Crystal; Space group; Functional; Result
Sc2PdCu; P4/mmm; WC; "near-Fermi-level density of states (DOS, window half-width ≈ 0.2 eV) 0.782 states/eV per atom; average band velocity magnitude at EF 4.666 10⁵ m/s"
CuAuHgSiSe4; I-4; PBEsol; heat of formation -0.2 eV per atom